sulfur diffusion along the Σ11 (113)[1-10] symmetric tilt grain boundary in face-centered cubic silver was studied in PBEsol (remark: the same calculation in r2SCAN missed its lab check), where its migration barrier of the pair of substitutional S and a vacancy on Ag sites (along [1-10]) equals 0.54 eV, its migration barrier of the pair of substitutional S and a vacancy on Ag sites (along [33-2]) equals 0.79 eV, its migration barrier of the S interstitial or interstitialcy (along [1-10]) equals 0.89 eV and its migration barrier of the S interstitial or interstitialcy (along [33-2]) equals 1.06 eV.